Simulation summary

Compound & Symmetry & Case & Functional & Remark & Result \\
\hline
RuTi & Pm$\bar{3}$m & Cr impurity, rich limits from the elemental reference phases or the onset of spontaneous vacancy formation, neglecting secondary compound phases & RPBE on r2SCAN geometries & the same calculation in r2SCAN missed its lab check; this route is in doubt & equilibrium activation energy for diffusion by the Ru vacancy mechanism, relative to its most stable site (Ru-rich limit) 7.21 eV; Ru-rich equilibrium activation enthalpy of diffusion via V_Ti, with its most stable site as the zero of energy 4.31 eV; Ti-rich equilibrium activation enthalpy of diffusion via V_Ru, with its most stable site as the zero of energy 5.00 eV; equilibrium activation energy for diffusion by the Ti vacancy mechanism, relative to its most stable site (Ti-rich limit) 8.02 eV \\
RuAl & Pm$\bar{3}$m & Os impurity, rich limits from the elemental reference phases or the onset of spontaneous vacancy formation, neglecting secondary compound phases & PBEsol on r2SCAN geometries & the same calculation in r2SCAN missed its lab check & equilibrium activation energy for diffusion by the Ru vacancy mechanism, relative to its most stable site (Ru-rich limit) 4.44 eV; Al-rich equilibrium activation enthalpy of diffusion via V_Ru, with its most stable site as the zero of energy 3.19 eV \\
RuSi & Pm-3m & dissolved Al, rich limits set by the pure elements or spontaneous vacancies, ignoring other compounds & optB86b-vdW on r2SCAN geometries & the same calculation in r2SCAN missed its lab check; may not be converged with the cell's size; this route is in doubt & equilibrium activation energy for diffusion by the Ru vacancy mechanism, relative to its most stable site (Ru-rich limit) 8.30 eV; Si-rich equilibrium activation enthalpy of diffusion via V_Ru, with its most stable site as the zero of energy 6.49 eV \\